Relaxed structures from a DFT study of interstitial Co at the 90° Shockley partial in Ge (Fd-3m)

They can include metastable forms and reference structures, such as a clean host or a free molecule. Learned potentials proposed many of the starting structures, and made any amorphous part.

The defect in the dipole's cell (CoGe576, charge -1), relaxed in r2SCAN:
577
Lattice="19.6782 -19.7375 0.0104 21.9969 19.7375 -0.0297 0 0 16.0607" pbc="T T T"
Ge 20.502 -16.856 0.015
Ge 22.783 -16.017 0.014
Ge 15.737 -13.579 0.015
Ge 22.695 -13.558 0.01
Ge 18.051 -12.74 0.013
Ge 24.973 -12.689 0.007
Ge 11 -10.301 0.017
Ge 18.022 -10.273 0.009
Ge 24.95 -10.246 0.003
Ge 20.343 -9.449 0.007
Ge 20.379 -6.987 0.007
Ge 27.278 -6.982 -0.007
Ge 15.732 -6.163 0.002
Ge 22.703 -6.161 0.003
Ge 29.585 -6.176 0.014
Ge 8.613 -6.143 0.009
Ge 36.363 -3.841 0.024
Ge 15.836 -3.692 0.003
Ge 22.812 -3.7 0.004
Ge 29.632 -3.726 0.017
Ge 3.832 -2.876 0.02
Ge 18.209 -2.881 0.002
Ge 25.144 -2.871 -0.006
Ge 18.523 -0.428 0.009
Ge 1.135 0.415 0.031
Ge 20.857 0.415 -0.01
Ge 28.135 2.824 -0.013
Ge 7.67 2.919 -0.006
Ge 21.143 2.868 0.003
Ge 14.353 3.019 0.016
Ge 23.486 3.701 0.003
Ge 37.797 3.688 -0.006
Ge 16.656 3.763 0.003
Ge 30.621 6.122 0.032
Ge 16.718 6.199 0.006
Ge 23.603 6.162 0
Ge 32.989 6.93 -0.013
Ge 19.025 7 -0.001
Ge 25.943 6.977 0.004
Ge 19.049 9.447 0.001
Ge 25.979 9.446 -0.001
Ge 12.158 9.459 -0.015
Ge 14.459 10.253 0.022
Ge 21.353 10.275 -0.006
Ge 28.312 10.266 0.011
Ge 21.321 12.73 -0.008
Ge 28.289 12.743 -0.004
Ge 16.738 13.471 -0.004
Ge 23.623 13.564 -0.012
Ge 23.527 16.024 -0.014
Ge 18.924 16.819 -0.019
Ge 31.938 -2.932 0.136
Ge 3.499 -0.412 0.081
Ge 7.951 0.45 0.07
Ge 30.499 3.636 0.091
Ge 14.438 12.684 0.058
Ge 13.924 0.641 0.275
Ge 32.514 -0.57 0.596
Ge 11.604 0.649 1.305
Ge 34.806 -0.622 1.665
Ge 11.039 3.002 1.841
Ge 12.199 -6.085 1.943
Ge 12.235 -3.579 1.875
Ge 24.338 0.407 1.943
Ge 8.714 7.072 1.936
Ge 17.038 -16.858 2.016
Ge 19.333 -16.021 2.025
Ge 19.233 -13.562 2.017
Ge 26.124 -13.523 1.998
Ge 14.496 -12.805 2.013
Ge 21.535 -12.732 2.015
Ge 14.498 -10.307 2.009
Ge 21.503 -10.274 2.011
Ge 28.377 -10.243 1.981
Ge 16.837 -9.469 2.018
Ge 30.69 -9.488 2
Ge 9.836 -9.436 2.028
Ge 23.806 -9.437 2.012
Ge 30.686 -7.068 2.005
Ge 16.876 -6.988 2.021
Ge 23.839 -6.985 2.01
Ge 9.844 -6.927 2.013
Ge 19.222 -6.172 2.017
Ge 26.149 -6.164 2.002
Ge 5.036 -3.685 2.034
Ge 19.331 -3.705 2.021
Ge 26.246 -3.71 2.003
Ge 35.222 -3.006 2.006
Ge 21.68 -2.876 2.009
Ge 28.559 -2.905 2.036
Ge 7.358 -2.825 2.043
Ge 14.68 -2.818 1.987
Ge 21.968 -0.422 1.993
Ge 28.82 -0.443 1.96
Ge 17.492 0.421 2.039
Ge 39.384 0.418 1.982
Ge 4.263 2.888 2.014
Ge 17.712 2.879 2.016
Ge 24.627 2.863 2.009
Ge 34.156 3.5 1.971
Ge 20.033 3.701 2.013
Ge 27.006 3.653 2.015
Ge 6.507 3.771 1.98
Ge 13.267 3.898 1.997
Ge 34.153 6.029 1.984
Ge 27.116 6.135 2.004
Ge 20.143 6.158 2.008
Ge 13.295 6.303 2.01
Ge 15.606 7.033 2.014
Ge 22.462 6.991 2.008
Ge 29.498 9.443 2.024
Ge 15.611 9.46 2.026
Ge 22.5 9.452 2.006
Ge 17.908 10.264 2.013
Ge 24.82 10.281 2.004
Ge 17.878 12.703 2.018
Ge 24.797 12.748 2.001
Ge 20.161 13.547 2.002
Ge 27.117 13.584 2.004
Ge 20.064 15.996 1.994
Ge 22.338 16.847 1.993
Ge 22.029 19.31 2.005
Ge 32.97 -6.263 2.093
Ge 32.955 -3.835 2.144
Ge 15.178 -0.387 2.085
Ge 4.674 0.437 2.087
Ge 31.681 2.768 2.101
Ge 29.474 6.946 2.053
Ge 7.087 -0.354 2.196
Ge 31.125 0.348 2.382
Ge 11.742 -0.358 3.608
Ge 35.762 0.347 3.788
Ge 11.132 -2.766 3.91
Ge 38.179 -0.437 3.924
Ge 27.674 0.383 3.94
Ge 9.885 3.858 3.861
Ge 9.871 6.282 3.92
Ge 20.512 -16.85 4.031
Ge 22.79 -16.008 4.032
Ge 15.721 -13.592 4.018
Ge 22.69 -13.558 4.023
Ge 18.042 -12.756 4.021
Ge 24.977 -12.725 4.017
Ge 11.005 -10.312 4.026
Ge 18.02 -10.288 4.02
Ge 24.94 -10.281 4.015
Ge 20.342 -9.462 4.019
Ge 27.232 -9.46 3.997
Ge 13.333 -9.435 4.008
Ge 20.379 -6.999 4.018
Ge 27.239 -7.032 4.009
Ge 13.351 -6.929 3.985
Ge 29.549 -6.298 4.011
Ge 22.7 -6.166 4.016
Ge 8.684 -6.056 4.033
Ge 15.714 -6.135 4.027
Ge 29.579 -3.892 4.023
Ge 36.337 -3.768 4.037
Ge 15.791 -3.652 4.035
Ge 22.808 -3.708 4.012
Ge 8.672 -3.534 4.024
Ge 3.803 -2.883 4.031
Ge 18.186 -2.867 4.03
Ge 25.131 -2.882 4.007
Ge 3.483 -0.419 4.037
Ge 25.358 -0.425 3.986
Ge 1.159 0.427 4.011
Ge 20.873 0.412 4.036
Ge 28.154 2.817 4.04
Ge 35.47 2.816 3.971
Ge 14.287 2.907 3.981
Ge 21.151 2.867 4.02
Ge 7.62 3.019 4.014
Ge 16.598 3.709 4.018
Ge 23.493 3.698 4.015
Ge 37.797 3.674 3.985
Ge 16.694 6.162 4.02
Ge 23.615 6.164 4.011
Ge 32.999 6.914 4.005
Ge 19.006 6.975 4.015
Ge 25.959 6.984 4.008
Ge 12.158 7.077 4.014
Ge 19.039 9.424 4.014
Ge 12.153 9.496 4.02
Ge 25.999 9.463 4.008
Ge 14.465 10.253 4.037
Ge 21.34 10.265 4.013
Ge 28.336 10.305 4.02
Ge 21.311 12.722 4.009
Ge 28.337 12.799 4.009
Ge 16.721 13.526 4.02
Ge 23.611 13.554 4.005
Ge 23.508 16.011 3.999
Ge 18.906 16.848 3.993
Ge 18.501 -0.413 4.088
Ge 14.035 0.444 4.064
Ge 30.602 3.573 4.15
Ge 30.639 6.081 4.08
Ge 14.448 12.677 4.067
Ge 31.808 -2.992 4.175
Ge 8.055 0.631 4.298
Ge 31.248 -0.637 4.702
Ge 10.363 0.643 5.341
Ge 28.93 -0.635 5.753
Ge 34.908 -0.447 5.925
Ge 39.352 0.406 5.933
Ge 10.919 2.986 5.87
Ge 17.008 -16.868 6.031
Ge 19.313 -16.032 6.036
Ge 19.219 -13.571 6.034
Ge 26.123 -13.507 6.038
Ge 14.549 -12.75 6.028
Ge 21.524 -12.744 6.032
Ge 14.525 -10.271 6.014
Ge 21.492 -10.286 6.03
Ge 28.385 -10.254 6
Ge 9.84 -9.453 6.04
Ge 16.858 -9.452 6.026
Ge 23.795 -9.456 6.022
Ge 30.685 -9.455 6.036
Ge 16.892 -6.982 6.023
Ge 23.82 -7.008 6.025
Ge 30.682 -7.034 6.044
Ge 9.845 -6.944 6.035
Ge 19.234 -6.169 6.025
Ge 26.126 -6.2 6.017
Ge 12.193 -6.095 6.01
Ge 26.191 -3.763 6.02
Ge 5.018 -3.704 6.027
Ge 19.347 -3.708 6.024
Ge 12.222 -3.591 5.985
Ge 28.494 -3.014 6.006
Ge 21.695 -2.876 6.023
Ge 35.177 -2.916 6.024
Ge 7.32 -2.819 6.019
Ge 21.99 -0.424 6.035
Ge 24.325 0.421 6.017
Ge 4.271 2.903 6.028
Ge 17.693 2.87 6.029
Ge 24.628 2.874 6.025
Ge 13.228 3.745 5.998
Ge 20.021 3.691 6.021
Ge 27.002 3.685 6.026
Ge 34.318 3.656 6.035
Ge 6.52 3.796 6.042
Ge 34.225 6.132 6.015
Ge 13.264 6.191 6.006
Ge 20.139 6.151 6.02
Ge 27.108 6.156 6.024
Ge 15.57 6.993 6.027
Ge 22.461 6.981 6.017
Ge 8.731 7.051 5.956
Ge 15.592 9.433 6.041
Ge 22.498 9.443 6.016
Ge 29.496 9.451 6.031
Ge 17.895 10.245 6.017
Ge 24.818 10.269 6.014
Ge 17.871 12.688 6.011
Ge 24.791 12.735 6.009
Ge 20.151 13.555 6.01
Ge 27.107 13.57 6.011
Ge 20.061 16.013 6.004
Ge 22.342 16.853 6.005
Ge 22.042 19.32 5.977
Ge 32.981 -6.259 6.084
Ge 32.958 -3.837 6.138
Ge 14.634 -2.818 6.068
Ge 6.81 -0.38 6.127
Ge 4.51 0.436 6.066
Ge 17.32 0.425 6.097
Ge 31.987 2.804 6.141
Ge 29.465 6.961 6.056
Ge 14.894 -0.35 6.204
Ge 32.627 0.391 6.42
Ge 10.232 -0.388 7.619
Ge 10.854 -2.802 7.915
Ge 27.956 0.346 7.861
Ge 36.046 0.378 7.906
Ge 9.887 3.845 7.912
Ge 20.502 -16.855 8.044
Ge 22.784 -16.017 8.042
Ge 15.729 -13.574 8.046
Ge 22.694 -13.558 8.039
Ge 18.048 -12.742 8.045
Ge 24.973 -12.691 8.037
Ge 18.02 -10.274 8.041
Ge 24.948 -10.248 8.034
Ge 13.344 -9.462 8.026
Ge 20.342 -9.452 8.038
Ge 27.249 -9.428 8.008
Ge 13.378 -6.972 8.002
Ge 20.377 -6.989 8.039
Ge 27.273 -6.988 8.025
Ge 15.733 -6.164 8.033
Ge 22.703 -6.162 8.035
Ge 29.58 -6.186 8.047
Ge 8.613 -6.141 8.037
Ge 36.33 -3.798 8.005
Ge 8.53 -3.665 8.026
Ge 15.836 -3.693 8.033
Ge 22.812 -3.701 8.036
Ge 3.832 -2.872 8.048
Ge 18.209 -2.882 8.033
Ge 25.146 -2.874 8.027
Ge 18.525 -0.43 8.041
Ge 25.529 -0.43 7.963
Ge 38.35 -0.437 7.978
Ge 20.86 0.412 8.022
Ge 28.204 2.816 7.992
Ge 7.671 2.92 8.026
Ge 21.14 2.866 8.029
Ge 14.351 3.02 8.047
Ge 23.481 3.699 8.025
Ge 37.817 3.695 8.03
Ge 16.652 3.764 8.033
Ge 30.648 6.086 8.048
Ge 16.716 6.2 8.034
Ge 23.604 6.16 8.027
Ge 9.864 6.267 7.965
Ge 33.005 6.915 8.033
Ge 12.162 7.042 8.009
Ge 19.023 7 8.026
Ge 25.944 6.977 8.029
Ge 19.049 9.446 8.024
Ge 25.979 9.446 8.025
Ge 12.158 9.463 8.017
Ge 21.351 10.278 8.021
Ge 28.311 10.269 8.035
Ge 21.319 12.735 8.015
Ge 28.289 12.745 8.022
Ge 16.725 13.505 8.009
Ge 23.622 13.566 8.016
Ge 23.527 16.026 8.013
Ge 18.902 16.833 8.011
Ge 11.009 -10.31 8.052
Ge 29.617 -3.74 8.056
Ge 3.503 -0.408 8.108
Ge 1.139 0.418 8.053
Ge 7.954 0.452 8.101
Ge 35.512 2.81 8.06
Ge 30.622 3.582 8.08
Ge 14.458 10.259 8.051
Ge 14.436 12.692 8.083
Ge 31.927 -2.978 8.182
Ge 13.924 0.641 8.305
Ge 32.488 -0.634 8.7
Ge 11.604 0.649 9.336
Ge 34.796 -0.629 9.733
Ge 12.236 -3.578 9.904
Ge 11.039 3.001 9.872
Ge 19.234 -13.562 10.049
Ge 26.124 -13.523 10.029
Ge 21.535 -12.732 10.045
Ge 14.499 -10.308 10.043
Ge 21.503 -10.274 10.042
Ge 28.378 -10.243 10.013
Ge 30.69 -9.486 10.033
Ge 23.807 -9.436 10.043
Ge 30.686 -7.067 10.041
Ge 23.839 -6.984 10.042
Ge 9.844 -6.924 10.039
Ge 19.222 -6.172 10.048
Ge 26.15 -6.163 10.035
Ge 12.199 -6.084 9.973
Ge 26.247 -3.71 10.038
Ge 35.227 -3.018 10.029
Ge 21.682 -2.876 10.041
Ge 14.681 -2.818 10.018
Ge 21.975 -0.422 10.024
Ge 28.824 -0.443 10.001
Ge 24.349 0.405 9.975
Ge 39.389 0.42 10
Ge 4.262 2.889 10.045
Ge 17.712 2.879 10.044
Ge 24.634 2.862 10.016
Ge 20.033 3.702 10.04
Ge 27.015 3.651 10.006
Ge 6.506 3.772 10.011
Ge 13.267 3.898 10.028
Ge 34.16 6.017 10.043
Ge 27.118 6.133 10.023
Ge 20.142 6.158 10.035
Ge 13.295 6.303 10.04
Ge 15.605 7.033 10.043
Ge 22.462 6.991 10.033
Ge 8.714 7.073 9.968
Ge 29.5 9.44 10.037
Ge 22.499 9.452 10.03
Ge 17.908 10.265 10.031
Ge 24.819 10.281 10.03
Ge 17.877 12.704 10.021
Ge 24.796 12.748 10.027
Ge 20.16 13.548 10.024
Ge 27.116 13.584 10.03
Ge 20.062 15.998 10.014
Ge 22.337 16.847 10.018
Ge 22.032 19.312 10.022
Ge 17.039 -16.857 10.058
Ge 19.335 -16.021 10.055
Ge 14.499 -12.807 10.056
Ge 16.838 -9.47 10.052
Ge 9.836 -9.432 10.052
Ge 16.876 -6.988 10.053
Ge 32.974 -6.275 10.13
Ge 5.035 -3.685 10.061
Ge 19.332 -3.704 10.052
Ge 28.561 -2.903 10.075
Ge 7.358 -2.825 10.071
Ge 15.178 -0.386 10.115
Ge 4.675 0.438 10.116
Ge 17.492 0.422 10.069
Ge 34.179 3.48 10.103
Ge 29.477 6.941 10.058
Ge 15.611 9.46 10.052
Ge 32.963 -3.851 10.193
Ge 7.088 -0.353 10.225
Ge 31.695 2.763 10.167
Ge 31.119 0.352 10.458
Ge 11.741 -0.357 11.639
Ge 35.822 0.313 11.832
Ge 11.132 -2.766 11.939
Ge 9.883 3.856 11.892
Ge 24.978 -12.722 12.047
Ge 24.944 -10.276 12.045
Ge 27.237 -9.452 12.029
Ge 13.329 -9.433 12.038
Ge 20.381 -6.999 12.05
Ge 27.249 -7.021 12.041
Ge 13.351 -6.927 12.016
Ge 29.559 -6.276 12.045
Ge 22.701 -6.164 12.048
Ge 36.37 -3.815 12.031
Ge 22.809 -3.707 12.045
Ge 25.131 -2.879 12.04
Ge 38.217 -0.454 11.953
Ge 25.37 -0.424 12.022
Ge 1.157 0.425 12.036
Ge 27.689 0.381 11.986
Ge 28.105 2.825 12.048
Ge 14.289 2.907 12.011
Ge 21.156 2.869 12.044
Ge 7.619 3.018 12.045
Ge 16.601 3.709 12.048
Ge 23.501 3.698 12.032
Ge 37.787 3.665 12.03
Ge 16.695 6.163 12.049
Ge 23.616 6.165 12.035
Ge 9.87 6.28 11.951
Ge 32.986 6.928 12.038
Ge 19.006 6.977 12.042
Ge 25.959 6.982 12.031
Ge 12.158 7.073 12.044
Ge 19.038 9.427 12.038
Ge 25.999 9.462 12.033
Ge 21.342 10.263 12.039
Ge 28.337 10.3 12.041
Ge 21.312 12.718 12.032
Ge 28.337 12.796 12.033
Ge 16.736 13.488 12.039
Ge 23.611 13.553 12.033
Ge 23.507 16.01 12.026
Ge 18.927 16.834 12.027
Ge 20.51 -16.851 12.064
Ge 22.788 -16.008 12.062
Ge 15.731 -13.6 12.05
Ge 22.691 -13.556 12.054
Ge 18.047 -12.757 12.055
Ge 10.998 -10.301 12.053
Ge 18.021 -10.289 12.053
Ge 20.343 -9.461 12.051
Ge 8.683 -6.055 12.06
Ge 15.714 -6.133 12.057
Ge 29.603 -3.863 12.064
Ge 15.791 -3.651 12.065
Ge 8.671 -3.534 12.052
Ge 3.803 -2.886 12.059
Ge 18.186 -2.865 12.06
Ge 3.481 -0.422 12.063
Ge 18.502 -0.412 12.117
Ge 14.035 0.444 12.094
Ge 20.875 0.413 12.064
Ge 35.477 2.766 12.117
Ge 30.504 3.618 12.142
Ge 30.618 6.107 12.096
Ge 12.152 9.492 12.05
Ge 14.467 10.243 12.069
Ge 14.453 12.664 12.1
Ge 31.834 -2.947 12.211
Ge 8.052 0.629 12.329
Ge 31.364 -0.567 12.794
Ge 10.361 0.642 13.372
Ge 28.991 -0.597 13.801
Ge 35.049 -0.72 13.886
Ge 10.919 2.984 13.9
Ge 14.52 -10.273 14.044
Ge 28.382 -10.258 14.03
Ge 26.133 -6.187 14.047
Ge 12.192 -6.093 14.04
Ge 12.222 -3.59 14.015
Ge 28.509 -2.977 14.038
Ge 7.319 -2.822 14.049
Ge 24.322 0.422 14.045
Ge 39.366 0.404 13.965
Ge 13.229 3.743 14.028
Ge 20.03 3.694 14.05
Ge 13.264 6.189 14.036
Ge 20.14 6.155 14.05
Ge 34.23 6.15 14.034
Ge 8.729 7.048 13.986
Ge 22.464 6.98 14.046
Ge 22.499 9.442 14.045
Ge 17.899 10.236 14.049
Ge 24.82 10.266 14.044
Ge 17.88 12.676 14.044
Ge 24.79 12.733 14.039
Ge 20.161 13.539 14.041
Ge 27.108 13.564 14.041
Ge 20.073 15.991 14.037
Ge 22.346 16.85 14.036
Ge 22.049 19.319 14.008
Ge 17.003 -16.874 14.068
Ge 19.308 -16.036 14.07
Ge 19.223 -13.573 14.066
Ge 26.12 -13.509 14.069
Ge 14.563 -12.754 14.058
Ge 21.527 -12.742 14.063
Ge 21.495 -10.284 14.061
Ge 16.855 -9.453 14.056
Ge 23.799 -9.451 14.052
Ge 30.681 -9.464 14.066
Ge 9.834 -9.443 14.067
Ge 16.891 -6.983 14.053
Ge 23.827 -7.001 14.055
Ge 30.677 -7.045 14.074
Ge 9.843 -6.938 14.064
Ge 32.976 -6.284 14.118
Ge 19.233 -6.169 14.055
Ge 5.017 -3.708 14.057
Ge 19.345 -3.707 14.054
Ge 26.206 -3.747 14.05
Ge 35.21 -3.118 14.063
Ge 21.693 -2.875 14.053
Ge 14.634 -2.817 14.098
Ge 21.989 -0.423 14.064
Ge 4.503 0.433 14.097
Ge 17.321 0.427 14.126
Co 34.962 1.531 14.125
Ge 4.267 2.9 14.058
Ge 17.7 2.871 14.058
Ge 24.616 2.877 14.053
Ge 26.979 3.691 14.053
Ge 34.065 3.712 14.097
Ge 6.517 3.793 14.073
Ge 27.098 6.161 14.053
Ge 15.572 6.988 14.058
Ge 29.45 6.975 14.084
Ge 15.594 9.428 14.074
Ge 29.491 9.46 14.06
Ge 32.932 -3.866 14.168
Ge 6.806 -0.383 14.158
Ge 14.894 -0.348 14.233
Ge 31.749 2.912 14.176
Ge 32.779 0.638 14.437
Ge 10.23 -0.389 15.65
Ge 10.853 -2.802 15.946
Ge 27.944 0.353 15.89
Ge 36.106 0.35 15.919
Ge 9.886 3.843 15.942
Ge 27.251 -9.424 16.038
Ge 13.377 -6.971 16.031
Ge 38.381 -0.457 16.009
Ge 25.522 -0.427 15.993
Ge 35.494 2.806 16.028
Ge 9.863 6.265 15.995
Ge 12.162 7.038 16.038
Ge 13.339 -9.46 16.055
Ge 8.53 -3.666 16.058
